Simulation summary

With r2SCAN meta-GGA, we obtain for Mn2Ru3Si (Immm) a crystallographic density D$_x$ of 9.44 g/cc, a signed distance to the hull of all other phases (positive above) of 3 meV/atom, an E$_{coh}$ of 5.41 eV atom⁻¹ and an electronic density of states at the Fermi level N(E$_F$) of 0.52 per eV per atom. Calculations on the (20-25) surface plane of Mg$_2$PtCu$_3$ intermetallic (R-3m, no. 166) with r2SCAN meta-GGA yield an electron work function of 3.87 eV. Calculations on RhZnAl2 (Fm-3m) with r2SCAN meta-GGA yield a formation energy from the elements of -0.50 eV atom⁻¹. Calculations on the nickel cobalt oxide Ni$_7$Co$_2$O$_9$ (Fm-3m, no. 225) with r2SCAN meta-GGA yield a volume of 9.1 A^3/atom. Calculations on Ni5Cu6Ga (P63) with r2SCAN meta-GGA yield a shear elastic modulus of 70 GPa and a modulus of elasticity of 186 GPa. Calculations on the actinium ruthenium oxide AcRuO$_3$ (Pnma, no. 62) with r2SCAN meta-GGA yield a crystallographic density D$_x$ of 9.54 g/cc, a signed distance to the hull of all other phases (positive above) of 54 meV/atom, an E$_{coh}$ of 6.02 eV atom⁻¹ and an electronic density of states at the Fermi level N(E$_F$) of 0.45 per eV per atom. With r2SCAN+rVV10, we obtain for the (1 1 0) TlSe-type InTlSe$_2$ surface (remark: may be polar) a surface energy of 0.72 J m-2. With HSE06 hybrid DFT, we obtain for PrCs$_2$Te$_2$I (P-3m1, no. 164) (remark: 4f levels left out) a calculated VBM–CBM gap of 2.23 eV. With r2SCAN meta-GGA, we obtain for Cs$_2$C$_2$O$_4$ (Pbam, no. 55) a net magnetic moment μ of 0.00 μB/atom. Calculations on the indium aluminum phosphide InAlP$_2$ (Pmc2$_1$, no. 26) with r2SCAN meta-GGA yield a volume of 22.9 A^3/atom. With r2SCAN+rVV10, we obtain for the (010) surface of Cu2NS4 (Pca21) (remark: perhaps lowered by a distortion) a surface energy of 0.11 J m-2. With r2SCAN+rVV10, we obtain for the thallium gallium fluoride TlGaF$_6$ (R-3, no. 148) a bulk elastic modulus of 43 GPa. With r2SCAN meta-GGA, we obtain for a dilute Cu solute in WRu3 (P63/mmc) a dilute heat of solution of Cu of 0.33 eV, a solution enthalpy ΔH$_{sol}$ of Cu at the solid solubility limit of 0.33 eV, a volume change per Cu solute atom of -1.6 Å3 and a change in heat of solution ΔH$_{sol}$ on going from the elemental reference to saturation of 0.00 eV. With DFT (PBEsol), we obtain for the sodium niobium oxide NaNbO$_3$ (R3c, no. 161) a net magnetic moment μ of 0.00 μB/atom. With r2SCAN meta-GGA, we obtain for Co8Si (I4/mmm) a volume of 10.9 A^3/atom. With r2SCAN meta-GGA, we obtain for ZnThAsN (Pmmn, no. 59) a crystallographic density D$_x$ of 7.46 g/cc, a signed distance to the hull of all other phases (positive above) of 79 meV/atom and an E$_{coh}$ of 5.01 eV atom⁻¹. Calculations on W$_3$Ni$_2$CaBa$_6$O$_{18}$ (I4/m, no. 87) with HSE06 hybrid DFT yield a calculated VBM–CBM gap of 4.47 eV. With r2SCAN meta-GGA, we obtain for the (0 1 1) surface plane of titanium technetium oxide Ti$_7$TcO$_{16}$ (C2/c, no. 15) (on: cation) a H$_2$O adsorption energy (ΔE$_{ads}$) at a cationic metal or metalloid center of -1.28 eV, a NH$_3$ adsorption energy (ΔE$_{ads}$) at a cationic metal or metalloid center of -1.75 eV and a H$_2$O adsorption energy minus NH$_3$ adsorption energy on a metal/metalloid cation of 0.47 eV. Calculations on Ga$_2$ScAu$_2$AgO$_6$ (C2/m, no. 12) with r2SCAN meta-GGA yield a shear elastic modulus of 51 GPa and a modulus of elasticity of 139 GPa. With r2SCAN+rVV10, we obtain for In$_2$K$_6$NHS$_5$ (P1, no. 1) a bulk elastic modulus of 22 GPa. Calculations on the calcium aluminum tin oxide Ca$_2$Al$_2$Sn$_2$O$_9$ (Pbcn, no. 60) with HSE06 hybrid DFT yield a calculated VBM–CBM gap of 4.89 eV. Calculations on the (0 1 1) surface plane of niobium manganese silicide Nb$_2$Mn$_4$Si$_5$ (Ibam, no. 72) with r2SCAN meta-GGA (remark: on (011), N next to Nb, H to Mn and Nb) yield a r2SCAN dissociative adsorption energy of NH$_3$ (adjacent fragments) of -1.53 eV. With r2SCAN meta-GGA, we obtain for HfPbCa$_2$Si$_2$O$_{10}$ (P-1, no. 2) a bulk elastic modulus of 118 GPa. With G0W0 with spin-orbit coupling, we obtain for GaAgTeS (Cc, no. 9) a calculated VBM–CBM gap of 1.65 eV.